First-principles data

## gas-phase reaction AlH(CH3)Cl → Al(CH3)Cl + H
PBE0-D3(BJ) results
remark: not checked against measurements
reaction enthalpy ΔrH at T = 298 K: 331.2 kJ/mol
reaction entropy at 298 K and 1 bar: 109 J/(mol K)

## the reaction CHNH2* → CNH2* + H* on Si-terminated NiSi2(111)
harmonic transition-state theory on RPBE//rev-vdW-DF2 results
base-10 logarithm of the forward reaction rate constant in s⁻¹ at 200 °C: -2.6
base-10 logarithm of the forward reaction rate constant in s⁻¹ at 300 °C: 0.1
base-10 logarithm of the forward reaction rate constant in s⁻¹ at 400 °C: 2.0
base-10 logarithm of the per-site reverse rate constant in s⁻¹ at 300 °C and unit coverages: 5.7

## Pca21-phase ZrO2 in which Si fills adjacent cation planes normal to a in turn, on 12.5% of the cation sites, cell and ions relaxed to zero stress, Zr28Si4O64 cell, single-domain state, 1 along the long axis, 3 along P measured from the fluorite phase
r2SCAN+rVV10 results
remark: not checked against measurements
d31: 1.3 pm/V
d32: -3.9 pm/V
d15: -0.1 pm/V
d24: 12.5 pm/V

## polar orthorhombic (Pca21) ZrO2 with Ce on 6.25% of the cation sites, (111) film at +3% biaxial strain, one quasi-random Zr30Ce2O64 cell
GGA-PBEsol results
remark: not checked against measurements
cell parameter a: 5.339 angstrom
unit-cell dimension along the b axis: 5.145 angstrom
cell parameter c: 5.145 angstrom

## the gas-phase dissociative ionization e⁻ + NiClBr → NiBr⁺ + Cl + 2 e⁻
r2SCAN-D4//ωB97X-D3(BJ) results
remark: not checked against measurements; a ground state's spin is unsure
0 K thermochemical threshold energy: 12.78 eV

## amorphous Al2O3 with 7.2 OH per nm², FC6H4NH2 adsorbed, 1.11 nm² cell, gas at 10 Pa
transition-state theory on optB88-vdW//r2SCAN+rVV10 results
remark: not checked against measurements; one patch of a glass that a learned potential made; the slab has a lower form
log10(θ) at adsorption-desorption equilibrium for the intact molecule, 250 °C, reactions ignored: -0.8

## a 5-atom Pd cluster on Cu(111), lowest form found, unreacted with the surface
RPBE results
remark: the same calculation in r2SCAN+rVV10 missed its lab check
binding energy per atom relative to isolated adatoms (positive = bound): 0.31 eV
cluster binding energy per atom with respect to atoms in vacuum (> 0 if bound): 2.82 eV
dissociation energy into adsorbed 3-atom and 2-atom clusters: 0.62 eV

## amorphous In-Zn oxide (In:Zn = 1:2), In atom (with a share of the trapped electrons; neighbours O at 2.13, 2.25, 2.28 and 2.32 Å; nearest metal Zn at 2.62 Å; 4.24 Å from the defect) at interstitial H (charge -1; as a hydroxyl; nearest metals Zn at 2.5 Å, Zn at 2.5 Å, Zn at 2.6 Å, Zn at 2.6 Å and In at 2.7 Å)
LAK ΔSCF on r2SCAN geometries results
remark: not checked against measurements; a learned potential made the glass; it may ionize in a larger cell; metals trap two of the electrons, and in HSE06 such forms are almost never as stable as charge +1; without the cell's charged background, about 0.2 eV higher per unit of positive charge
indium 3d core-level binding energy minus its mean value in the film without defects: -0.38 eV

## H2S adsorbed on bare cubic TaN(100), distorted, coverage 0.65 per nm², reacted: split into SH (on Ta) and H (on Ta), 1 S-H bond opened
vdW-DF2 results
remark: the same calculation in r2SCAN+rVV10 missed its lab check; the thin slab distorts; the surface is metastable, as it has a lower form; other products may be lower
reactive adsorption energy from the gas (negative if exothermic): -2.25 eV

## gaseous SiH2(NMe2), name: (dimethylamido)dihydridosilicon
ωB97M-V//ωB97X-D3(BJ) results
cation relaxation energy (E_relaxed − E_neutral geometry): -0.87 eV
negative-ion energy change on relaxing from the neutral's geometry: -0.69 eV

## monoclinic P21/c Hf0.75Zr0.25O2 with 3.12% cation-site Ba doping and 1.56% of O sites vacant for charge compensation, zero stress, one Hf23Zr8BaO63 special quasirandom structure (SQS)
r²SCAN results
remark: not checked against measurements
min(apc, bpc, cpc): 5.125 angstrom
intermediate pseudo-cubic cell parameter: 5.222 angstrom
pseudocubic long-axis length: 5.308 angstrom

## amorphous HfO2 surface bearing 6.7 OH groups per nm², reaction O-[C3H7Cl2Si]* + Hf(NMe2)4 → O-Hf(NMe2)3* + [C3H7Cl2Si]NMe2* (Hf(NMe2)4 = tetrakis(dimethylamido)hafnium) at a full inhibitor layer of trichloro(propyl)silane (bound by Si(nPr)Cl3 + H* → SiC3H7Cl2* + HCl; 2.5 per nm²), less one molecule per cell,, supercell area 1.19 nm², p_gas = 10 Pa
transition-state theory on HSE06-D3(BJ)//r2SCAN+rVV10 results
remark: not checked against measurements; a higher saddle may lie on the way; an unconfirmed saddle; one patch of a glass that a learned potential made; with estimated vibrations
decadic logarithm of the rate coefficient in s⁻¹ for reaction out of the adsorbed state at 250 °C: 2.9